DFT results

Within r2SCAN+U, Ba4Mo3O10 (C2/m) is found to have a C44 of 58.4 GPa, a C55 of 81.5 GPa, a C66 of 61.0 GPa, a C15 of -22.4 GPa, a C25 of -1.9 GPa and a C35 of -11.9 GPa.